DFT results

Formula & Case & Functional & Remark & Result \\
\hline
hydroxylated α-Al2O3(1-102), with 4.1 terminal OH and 4.1 bridging OH per nm² & etch step HF(g) → F (on 1 Al) + H (on 1 O) (HF splitting its H-F bond, starting over Al and O), 1.22 nm² cell & r2SCAN+rVV10 & - & E_HOMO − E_vac of the slab before reaction -6.53 eV; lowest unoccupied level of the slab relative to the vacuum level before reaction -1.34 eV; change Δp in the outward component of the cell's electric dipole moment from the starting surface to the final state with products adsorbed -0.23 e Å \\
β-Si₃N₄(0001) surface with 6.0 OH groups and 6.0 NH groups per nm² & etch step (*N)2Si(OH)2 + H2O(g) + H2O(g) → (*N)Si(OH)3 + *NH + H2O(g) (H2O breaking the Si-N back bond, with a second H2O as the proton's relay; once the site has reacted with 1 H2O; the site also has a dative bond to *NH2), computational cell spanning 1.50 nm² in the surface plane & r2SCAN+rVV10 & includes the relief of any strain from the step before; one edge is a state of the slab's back; the surface is metastable, as it has a lower form & top of the slab's occupied states relative to vacuum at the end of the step, with any evolved gas removed -6.39 eV; lowest unoccupied orbital energy ε_LUMO of the slab relative to E_vac (post-step, any volatile product removed) -1.79 eV \\
α-cristobalite SiO2(101) with 4.9 single silanols per nm² & reaction O-H* + BCl3 + pyridine → O-BCl2* + pyridine·HCl (first ligand exchange), 1.63 nm² cell & r2SCAN+rVV10 & - & E_HOMO − E_vac of the slab before the reaction step -8.31 eV; slab LUMO energy relative to vacuum before the reaction step -1.60 eV; highest occupied orbital energy E_HOMO of the reacted slab (vacuum level at zero, any gaseous product desorbed) -8.07 eV; lowest unoccupied eigenvalue of the final-state slab (E_vac = 0, any gas-phase product removed) -1.74 eV \\
Si₀.₅Ge₀.₅(100)-p(2×2) buckled-dimer surface, no adsorbates & etch step F2(g) → F (on 1 Ge) + F (on 1 Si) (F2 breaking its F-F bond), computational cell spanning 1.22 nm² in the surface plane & r2SCAN+rVV10 & its k-points omit Γ, so the gap may be too wide; one random arrangement of the alloy & E_HOMO − E_vac of the slab before reaction -5.29 eV; lowest unoccupied level of the slab relative to the vacuum level before reaction -4.72 eV \\